F at a subsurface interstitial site of Ru(10$\bar{1}$0), least strongly bound atom of the F adlayer (10.1 nm⁻², 7 per cell), lowest-energy site at a depth of 2.15 to 4.3 Å, other adatoms remaining on the surface by rev-vdW-DF2 → vertical position of F above the clean surface's outermost atoms -3.44 Å, minimum F–Ru interatomic distance 1.97 Å, shortest distance from this fluorine atom to another fluorine atom of the layer 5.23 Å, AIM atomic charge q_F -0.69 e
ordered Hf$_{0.5}$Zr$_{0.5}$O$_2$ (space group Pc), pair made of La incorporated on the Hf sublattice and Y incorporated on the Zr sublattice ($\mathrm{La_{Hf}}$–$\mathrm{Y_{Zr}}$), alloy with ordered site occupancies, energetically preferred defect structure taken separately for each charge by DD-r²SCAN (remark: not checked against measurements) → algebraically smallest eigenvalue of P$_{ij}$, the elastic dipole tensor, in the 0 charge state (positive if the crystal expands) 24.2 eV, middle principal value of the elastic dipole tensor P$_{ij}$ at q = 0 (positive = expands the crystal) 28.4 eV, maximum eigenvalue of the elastic dipole tensor P$_{ij}$ for q = 0 (positive = expansive) 35.0 eV
TaN (space group Fm$\bar{3}$m), substrate-free layer, 0.38 nm thick, parallel to the (111) plane, 3 atomic layers thick, Ta-terminated top and bottom, current in the [1$\bar{2}$1] direction at 300 K by RPBE on rescaled r²SCAN geometries (remark: not checked against measurements) → ballistic-limit G/W (chemical potential shift Δμ = -0.2 eV) 4.94 G₀/nm, ballistic-limit G/W (chemical potential shift Δμ = -0.1 eV) 5.17 G₀/nm, ballistic-limit G/W (chemical potential shift Δμ = +0.1 eV) 5.65 G₀/nm, ballistic-limit G/W (chemical potential shift Δμ = +0.2 eV) 5.91 G₀/nm
initially bare rutile GeO2(110), after replacing 0.9 O per nm² by S, 1.07 nm² cell by HSE06//r²SCAN+rVV10 (remark: sensitive to the slab's thickness) → change in vacuum level on surface modification, aligned to the potential in the slab interior 0.00 eV